DFT results

Q: What does r2SCAN give for Fr2TlEuF6 (Fm-3m)?
A: The NN Eu–F separation is 2.22 angstrom, the NN Tl–F separation is 2.66 angstrom and the NN Fr–F separation is 3.46 angstrom.

Q: What does r2SCAN give for MgRuTeO6 (P42nm)?
A: The ΔE$_f$ is -1.58 eV per atom.

Q: What does r2SCAN+rVV10 shifted to the HSE06 gap give for KGaZrCl$_6$ (P4$_2$nm)?
A: The refractive index perpendicular to the c axis at 589 nm is 1.89 and the index of refraction for c-polarized light (589 nm) is 1.96.

Task: estimate the r2SCAN result for Ba$_2$Pt$_4$GeAs$_3$ (P$\bar{4}$m2).
Answer: ΔE$_f$ -0.82 eV per atom

Task: estimate the r2SCAN result for KIr4O8 (I4/m).
Answer: unscreened plasma frequency 1.18 eV, rms Fermi velocity ⟨v_F²⟩^(1/2) 1.51 ×10⁵ m/s, figure of merit ρ$_{0λ}$ 56.6 ×10⁻¹⁶ Ω m², ω$_p$,min 0.90 eV, max. plasma freq. 1.60 eV and resistivity scaling figure of merit ρλ for the best axis 33.2 ×10⁻¹⁶ Ω m²

Task: estimate the r2SCAN result for Au4InBi (Cmcm).
Answer: ΔE$_f$ -0.04 eV per atom

Q: What does r2SCAN give for Sr$_2$Ir$_2$In$_3$Sn (Cm)?
A: The theoretical E$_{gap}$ with SO coupling is 0.00 eV.

Q: What does r2SCAN+rVV10 give for Y$_4$PtTe$_3$ (Cmmm)?
A: The elastic stiffness constant C$_{11}$ is 99.1 GPa, the elastic stiffness constant C$_{12}$ is 29.6 GPa, the elastic stiffness constant C$_{13}$ is 60.2 GPa, the elastic stiffness constant C$_{22}$ is 129 GPa, the elastic stiffness constant C$_{23}$ is 22.2 GPa and the elastic stiffness constant C$_{33}$ is 109 GPa.

Task: estimate the r2SCAN+rVV10 result for AgUBr$_6$ (P$\bar{3}$1m).
Answer: opposite-spin valence band edge below the VBM 0.03 eV and opposite-spin CBM relative to the overall CBM 0.39 eV

Task: estimate the r2SCAN+rVV10 result for La$_5$NiTe$_2$ (Pbam).
Answer: NN La–Ni separation 2.62 angstrom and NN La–Te separation 3.32 angstrom

Task: estimate the r2SCAN result for Y$_5$Ir$_4$Pd (P4/mmm).
Answer: Y 4d electron count per atom (filled states) 2.1, barycentre of the filled part of the Y 4d band referenced to the Fermi energy -2.85 eV, Ir 5d electron count per atom (filled states) 8.1, barycentre of the filled part of the Ir 5d band referenced to the Fermi energy -2.61 eV, Pd 4d electron count per atom (filled states) 9.3 and barycentre of the filled part of the Pd 4d band referenced to the Fermi energy -3.29 eV

Q: What does r2SCAN give for CaCuF6 (R-3m)?
A: The Cu 3d electron count per atom (filled states) is 8.6, the barycentre of the filled part of the Cu 3d band referenced to the Fermi energy is -4.40 eV, the F 2p electron count per atom (filled states) is 5.6 and the barycentre of the filled part of the F 2p band referenced to the Fermi energy is -2.51 eV.

Task: estimate the r2SCAN result for Sc$_2$Rh$_5$In (Pbam).
Answer: mean Bader atomic volume of scandium 9.6 Å³, mean Bader atomic volume of rhodium 18.0 Å³ and mean Bader atomic volume of indium 15.8 Å³

Task: estimate the r2SCAN result for LiPu$_4$O$_{12}$ (C2/m).
Answer: magnetisation μ$_{0M}$ 0.40 T and spin polarization ratio at the Fermi level 100 %

Q: What does r2SCAN give for AuPO4 (I-4)?
A: The atomic volume is 12.5 Å³ per atom.

Task: estimate the r2SCAN result for CeAgF$_5$ (C2/c).
Answer: theoretical E$_{gap}$ 0.91 eV